| compound | symmetry | system | theory | remark | result |
|---|---|---|---|---|---|
| intermetallic PdAu | Fd-3m, #227 | - | SCAN | doubtful: the k-mesh, or the interpolation on it, may be too coarse | density of states within about 0.4 eV of the Fermi level 0.806 states/eV per atom |
| Pd3InSn2 | P6/mmm | P6/mmm order with 30% unlike pairs | revTPSS | - | density of states within about 0.4 eV of the Fermi level 0.465 states/eV per atom |
| tantalum tin platinum sulfide TaSn<sub>2</sub>Pt<sub>2</sub>S<sub>10</sub> | C2/m, #12 | - | r2SCAN+D3(BJ) | - | density of states within about 0.4 eV of the Fermi level 0.266 states/eV per atom |
| BaCaCu8Sb4 | C2/m | - | DFT-PBEsol | - | density of states within about 0.4 eV of the Fermi level 0.363 states/eV per atom |
| Y3Li4Ge4 | Immm | - | HISS | - | density of states within about 0.4 eV of the Fermi level 0.182 states/eV per atom |
| PuB<sub>12</sub> (plutonium dodecaboride) | Fm-3m, #225 | - | PBEsol+D3(BJ)-ATM | - | density of states within about 0.4 eV of the Fermi level 0.245 states/eV per atom; spin polarisation near the Fermi level 25.57 %; largest spin moment on one atom 3.949 μB |
| V3Zn | Pm-3m | no spin | DFT-r2SCAN | - | density of states within about 0.4 eV of the Fermi level 1.203 states/eV per atom |
| Au<sub>3</sub>TeF<sub>8</sub> | C222, #21 | - | DFT-r2SCAN | - | density of states within about 0.4 eV of the Fermi level 0.498 states/eV per atom |
| silver platinum boride AgPtB | P-3m1, #164 | -2% [11-20] uniaxial strain | r2SCAN+D3(BJ)-ATM+SOC | doubtful: the cells may differ in a second way, such as a distortion that only some of them made, so their differences needn't come from the stated change | density of states within about 0.4 eV of the Fermi level 0.327 states/eV per atom |
| Zr2MnCu | Immm | - | optB88-vdW | - | density of states within about 0.4 eV of the Fermi level 0.890 states/eV per atom |
| ordered Sn<sub>0.5</sub>Ge<sub>0.5</sub>In<sub>2</sub>Se<sub>4</sub> | R3m, #160 | - | DFT (LDA) | - | density of states within about 0.4 eV of the Fermi level 0.281 states/eV per atom |
| intermetallic TiRuAl | Amm2, #38 | - | DFT-PBEsol | - | density of states within about 0.4 eV of the Fermi level 1.009 states/eV per atom |
| tetragonal MnH₂ | I4/mmm | under 10 GPa | DFT (LDA) | not the ground state | density of states within about 0.4 eV of the Fermi level 0.804 states/eV per atom; largest spin moment on one atom 0.000 μB |
| Ta<sub>6</sub>ON<sub>5</sub> | I4/mmm, #139 | - | rMS-RPBEl | - | density of states within about 0.4 eV of the Fermi level 0.543 states/eV per atom |
| ordered W<sub>0.5</sub>Mo<sub>0.5</sub>VSe<sub>4</sub> | Cm, #8 | - | rev-vdW-DF2 | - | density of states within about 0.4 eV of the Fermi level 0.447 states/eV per atom |
| intermetallic FeCo<sub>3</sub>Ni | Pmm2, #25 | - | DFT-HSE06 | not the ground state | density of states within about 0.4 eV of the Fermi level 0.383 states/eV per atom; spin polarisation near the Fermi level -2.78 %; largest spin moment on one atom 3.159 μB |
| USbBi | P4/nmm | +2.4% biaxial strain in the (001) plane | DFT (LDA) | - | density of states within about 0.4 eV of the Fermi level 2.417 states/eV per atom; largest spin moment on one atom 2.002 μB |
| intermetallic Ti<sub>6</sub>TaAl<sub>5</sub> | Cmmm, #65 | - | r2SCAN+rVV10+SOC | - | density of states within about 0.4 eV of the Fermi level 0.772 states/eV per atom |
| Fe2Mo | P63/mmc | +1.5% biaxial strain in the (11-20) plane | DFT-PBEsol | doubtful | density of states within about 0.4 eV of the Fermi level 1.216 states/eV per atom; spin polarisation near the Fermi level 10.14 %; largest spin moment on one atom 1.128 μB; energy relative to the unstrained cell 7.612 meV/atom; mean in-plane stress, positive in tension 7.065 GPa |
| Bi<sub>2</sub>SbS<sub>4</sub> | Imma, #74 | -2% [100] uniaxial strain | DFT-HSE06 | - | density of states within about 0.4 eV of the Fermi level 0.252 states/eV per atom; energy relative to the unstrained cell 1.020 meV/atom; uniaxial stress, positive in tension -0.696 GPa |
| ordered Ir<sub>2</sub>Si<sub>0.5</sub>Ge<sub>0.5</sub> | Pmn2<sub>1</sub>, #31 | using the Co<sub>4</sub>SiGe cell parameters | DFT-PBEsol | - | density of states within about 0.4 eV of the Fermi level 0.340 states/eV per atom; shear modulus (Hill average) 297.4 GPa; Young's modulus (Hill average) 801.5 GPa; Poisson's ratio (Hill average) 0.348; longitudinal speed of sound in a polycrystal 7.511 km/s; transverse speed of sound in a polycrystal 3.631 km/s |
| lanthanum nickel sulfide La<sub>3</sub>Ni<sub>2</sub>S<sub>6</sub> | I4/mmm, #139 | -1.2% equibiaxial strain in (001) | DFT-r2SCAN | - | density of states within about 0.4 eV of the Fermi level 0.435 states/eV per atom; energy relative to the unstrained cell 3.692 meV/atom; mean in-plane stress, positive in tension -2.289 GPa |
| Nb2Mn3Au | P63/mmc | - | r2SCAN-L | - | density of states within about 0.4 eV of the Fermi level 0.992 states/eV per atom |
| gold indium antimonide Au<sub>8</sub>In<sub>2</sub>Sb | C2/m, #12 | - | DFT-PBEsol | - | density of states within about 0.4 eV of the Fermi level 0.326 states/eV per atom |
| nickel vanadium oxide NiVO<sub>4</sub> | Imma, #74 | -1.2% equibiaxial strain in (001) | DFT-PBEsol | - | density of states within about 0.4 eV of the Fermi level 0.498 states/eV per atom; largest spin moment on one atom 0.000 μB |
| Mo<sub>3</sub>TiSi<sub>2</sub>C<sub>6</sub> | P3m1, #156 | - | DFT-HSE06 | doubtful: the average over energy may be far from the value at the Fermi level itself, and can even change the other way | density of states within about 0.4 eV of the Fermi level 0.297 states/eV per atom |
| InSb | Cmcm | -1% biaxial strain in the (010) plane | DFT-r2SCAN | - | density of states within about 0.4 eV of the Fermi level 0.368 states/eV per atom; energy relative to the unstrained cell 1.514 meV/atom; mean in-plane stress, positive in tension -0.903 GPa |
| intermetallic CaMg<sub>5</sub>ZnCu | C2/m, #12 | - | HSE12s | - | density of states within about 0.4 eV of the Fermi level 0.393 states/eV per atom |
| scandium titanium lead nitride ScTiPbN | P6<sub>3</sub>mc, #186 | - | DFT (LDA) | - | density of states within about 0.4 eV of the Fermi level 0.564 states/eV per atom |
| indium aluminum antimonide In<sub>2</sub>AlSb<sub>3</sub> | Cmmm, #65 | - | HLE17 | doubtful: the cells may differ in a second way, such as a distortion that only some of them made, so their differences needn't come from the stated change | density of states within about 0.4 eV of the Fermi level 0.558 states/eV per atom |
| intermetallic Pt<sub>10</sub>CdIn | Cmmm, #65 | (001) biaxial strain, ε<sub>∥</sub> = +1.6%, ε<sub>⊥</sub> = 0 | DFT-r2SCAN | - | density of states within about 0.4 eV of the Fermi level 0.843 states/eV per atom; energy relative to the unstrained cell 11.66 meV/atom; mean in-plane stress, positive in tension 7.011 GPa |
| CaYSe2 | R-3m | - | DFT-r2SCAN | - | density of states within about 0.4 eV of the Fermi level 0.356 states/eV per atom; energy relative to the P4/mmm order -2.133 meV/atom |